Calculated properties

A neutral Si vacancy (next to 1 Mo, 5 Si and 4 Ti) in TiWMo2Si8 (space group P4/mmm) (48-atom cell, from the pure elements) was studied in optB88-vdW (remark: doubtful: it includes the strain energy of another functional's geometry), where its formation energy equals 2.06 eV.
Within SCAN+rVV10, a neutral Si vacancy (site 3 of 4) in Si4C (space group C2/m) (30-atom cell, Si-rich) (remark: doubtful: it includes the strain energy of another functional's geometry) is found to have a formation energy of 1.62 eV.
Within r²SCAN, neutral gallium on the aluminum site in ordered Mg3Ga0.5Al0.5 (space group P4/mmm) (pure-element reservoirs, 64-atom supercell) is found to have a formation energy of -0.37 eV.
Within r²SCAN, a neutral vacancy on the gallium sublattice (site 3 of 6) in Ga6NP5 (space group P3m1) (pure-element reservoirs, 48-atom supercell) (remark: doubtful) is found to have a formation energy of 4.37 eV.
Neutral magnesium on the scandium site in MgSc2Hf (space group P4/mmm) (pure-element reservoirs, 48-atom supercell) was studied in mBEEF (remark: doubtful: it includes the strain energy of another functional's geometry), where its formation energy equals 0.03 eV.
Neutral silver on the tin site in Ag2SnSb (space group P21/m) (pure-element reservoirs, 32-atom supercell) was studied in r2SCAN+SOC (remark: doubtful: it includes the strain energy of another functional's geometry), where its formation energy equals 0.11 eV.
A neutral vacancy on the germanium sublattice (site 5 of 12) in ordered Sn0.0625Ge0.75Si0.1875 (space group P3m1) (pure-element reservoirs, 64-atom supercell) was studied in PET-OMat-S (machine-learned potential), where its formation energy equals 2.48 eV.
Neutral tellurium on the iodine site in HfTeHI (space group R3m) (pure-element reservoirs, 28-atom supercell) was studied in rVV10, where its formation energy equals 1.35 eV.
Neutral interstitial carbon in LaZnSi (space group P63/mmc) (pure-element reservoirs, 36-atom supercell) was studied in HSE06 (remark: doubtful: it includes the strain energy of another functional's geometry), where its formation energy equals 1.52 eV.
Within r²SCAN, a neutral vacancy on the gallium sublattice (site 3 of 3) in Ga3Al5P5As3 (space group Cm) (pure-element reservoirs, 32-atom supercell) (remark: doubtful) is found to have a formation energy of 4.12 eV.
A neutral antimony interstitial in In3Al3As4Sb2 (space group Cm) (pure-element reservoirs, 36-atom supercell) was studied in revTPSS (remark: doubtful: it includes the strain energy of another functional's geometry), where its formation energy equals 2.58 eV.
A neutral vacancy on the silver sublattice (next to 3 Ag, 1 S and 2 Te) in ordered AgTe0.5S0.5 (space group Cmc21) (pure-element reservoirs, 32-atom supercell) was studied in PBEsol, where its formation energy equals -0.08 eV.
A neutral vacancy on the nitrogen sublattice (next to 1 Al) in In4Al2N5As (space group Cm) (pure-element reservoirs, 36-atom supercell) was studied in MACE-MPA-0 (machine-learned potential), where its formation energy equals 1.73 eV.
A neutral vacancy on the tellurium sublattice in In2STe2 (space group Fdd2) (pure-element reservoirs, 30-atom supercell) was studied in LDA, where its formation energy equals 0.98 eV.
A neutral vacancy on the strontium sublattice (site 2 of 3) in Ba2Sr8Mg (space group P4/mmm) (pure-element reservoirs, 33-atom supercell) was studied in r2SCAN+SOC (remark: doubtful: it includes the strain energy of another functional's geometry), where its formation energy equals 1.05 eV.
Neutral interstitial hydrogen in yttrium oxytelluride (space group I4/mmm) (pure-element reservoirs, 25-atom supercell) was studied in HSE06 (remark: doubtful: it includes the strain energy of another functional's geometry), where its formation energy equals 1.46 eV.
Within r2SCAN+SOC, neutral gallium on the zinc site (next to 2 Ga and 1 Zn) in Ba3Zn4Ga2 (space group C2/m) (pure-element reservoirs, 27-atom supercell) (remark: doubtful: it includes the strain energy of another functional's geometry) is found to have a formation energy of -0.60 eV.
Within PBEsol, a neutral vacancy on the zirconium sublattice (3-fold site) in Zr8N2O (space group C2/m) (pure-element reservoirs, 33-atom supercell) is found to have a formation energy of 4.43 eV.
Within r²SCAN, a neutral N vacancy (next to 5 Hf and 1 Ti) in Hf6TiN7 (space group R-3) (28-atom cell, from the pure elements) (remark: doubtful) is found to have a formation energy of 3.45 eV.
Within PBEsol, a neutral tin interstitial in Zr5AlSn3 (space group P63/mcm) (pure-element reservoirs, 36-atom supercell) is found to have a formation energy of 3.75 eV.
Neutral magnesium on the zinc site in ordered Mg0.875Zn0.125 (space group P3m1) (72-atom supercell, Mg-rich conditions) was studied in SevenNet-l3i5 (machine-learned potential), where its formation energy equals 0.01 eV.
Within HSE06, a neutral vacancy on the carbon sublattice (site 2 of 2) in Zr5NbC6 (space group C2/m) (pure-element reservoirs, 36-atom supercell) (remark: doubtful: it includes the strain energy of another functional's geometry) is found to have a formation energy of 1.01 eV.
Neutral scandium on the indium site (site 1 of 2) in ScIn2AlN4 (space group P2/m) (pure-element reservoirs, 32-atom supercell) was studied in LDA (remark: doubtful: it includes the strain energy of another functional's geometry), where its formation energy equals -4.70 eV.
Within MS0, a neutral vacancy on the tellurium sublattice (3-fold site) in RhAgTe4 (space group P2/m) (pure-element reservoirs, 24-atom supercell) (remark: doubtful: it includes the strain energy of another functional's geometry) is found to have a formation energy of 1.48 eV.
Neutral cadmium on the tin site in PbCdSnS3 (space group P3m1) (pure-element reservoirs, 24-atom supercell) was studied in PET-OMat-S (machine-learned potential), where its formation energy equals -0.07 eV.
Within PBEsol, a neutral O interstitial in RuTlTeO6 (space group P312) (27-atom cell, from the pure elements) is found to have a formation energy of 1.50 eV.
Within PET-OMAD-S (machine-learned potential), a neutral vacancy on the copper sublattice (site 2 of 3) in Cu6NbWTe8 (space group P-4m2) (pure-element reservoirs, 32-atom supercell) is found to have a formation energy of 0.53 eV.
Within PBEsol+D3(BJ), a neutral arsenic interstitial in In2AlPAs2 (space group P1) (pure-element reservoirs, 24-atom supercell) (remark: doubtful: it includes the strain energy of another functional's geometry) is found to have a formation energy of 2.78 eV.
A neutral Ga-on-In antisite (site 3 of 3) in In3Ga5Sb8 (space group Pmm2) (32-atom cell, from the pure elements) was studied in PBEsol, where its formation energy equals -0.14 eV.
A neutral Ba interstitial in Ba2S (space group P4/nmm) (24-atom cell, S-rich) was studied in r2SCAN+SOC (remark: doubtful: it includes the strain energy of another functional's geometry), where its formation energy equals 4.14 eV.
Within HSE06, a neutral H interstitial in CaInAlF6 (space group P312) (27-atom cell, from the pure elements) is found to have a formation energy of 1.75 eV.
A neutral vacancy on the oxygen sublattice (3-fold site) in ScBiRu2O6 (space group R3) (pure-element reservoirs, 30-atom supercell) was studied in LDA (remark: doubtful: it includes the strain energy of another functional's geometry), where its formation energy equals 4.19 eV.